When the (100) surface of Ca2BeN2 (space group I4/mmm) (5.3 Å film) is calculated with r2SCAN, the WF is 3.55 eV.